DFT results

compound & symmetry & case & theory & remark & result \\
\hline
Sn2Ge2SeTe3 & Cm & - & revPBE & - & hole effective mass m_h* harmonically averaged over directions 0.433 mₑ \\
AlNO₄ & P3₁21 & - & PBEsol & doubtful & hole effective mass m_h* harmonically averaged over directions 5.829 mₑ \\
SiGe & P21/m & -1.2% biaxial strain in the (001) plane & PBE & - & hole effective mass m_h* harmonically averaged over directions 0.145 mₑ; energy difference ΔE with respect to the unstrained lattice 3.558 meV per atom; average in-plane stress (tensile positive) -2.163 GPa \\
Al₅P₂As₃ & R3m & - & RPBE & - & hole effective mass m_h* harmonically averaged over directions 0.275 mₑ \\
vacancy-ordered double perovskite Cs2TeCl6 & Fm-3m & +1% biaxial strain in the (001) plane & GLLB-SC & doubtful & hole effective mass m_h* harmonically averaged over directions 2.771 mₑ \\
In₂Al₃P₃As₂ & R3m & - & RPBE & - & hole effective mass m_h* harmonically averaged over directions 0.227 mₑ \\
Ge₂SSe & P2₁/m & [100]–[010] shear strain: +4.5% & rev-vdW-DF2 & - & hole effective mass m_h* harmonically averaged over directions 0.493 mₑ; energy difference ΔE with respect to the unstrained lattice 5.980 meV per atom; τ_shear 1.919 GPa \\
Al2CS & P3m1 & - & PBE & - & hole effective mass m_h* harmonically averaged over directions 0.530 mₑ \\
Sr₂CaTi₂O₇ & I4mm & under biaxial strain of +2.25% in the (100) plane, other dimensions fixed & PBE & - & hole effective mass m_h* harmonically averaged over directions 1.443 mₑ; energy difference ΔE with respect to the unstrained lattice 12.48 meV per atom; average in-plane stress (tensile positive) 6.784 GPa \\
KHTa₂O₆ & R3 & - & PBE & doubtful & hole effective mass m_h* harmonically averaged over directions 2.232 mₑ \\
MgGeSn2N4 & C2 & - & PBE+D3 & - & hole effective mass m_h* harmonically averaged over directions 0.805 mₑ \\
CsNaMnH₆ & F-43m & - & PBEsol & doubtful & hole effective mass m_h* harmonically averaged over directions 1.594 mₑ \\
NaCaSb & P4/nmm & - & LDA (VWN) & - & hole effective mass m_h* harmonically averaged over directions 1.813 mₑ \\
ScYAlN₃ & I4mm & - & mBJ & - & hole effective mass m_h* harmonically averaged over directions 0.494 mₑ \\
Cd₂MnSiO₆ & Fm-3m & - & r²SCAN & not the ground state & hole effective mass m_h* harmonically averaged over directions 1.305 mₑ; maximum local spin moment 2.368 μB \\
Cd₂InGa₃O₈ & R-3m & - & PBE & doubtful & hole effective mass m_h* harmonically averaged over directions 2.587 mₑ \\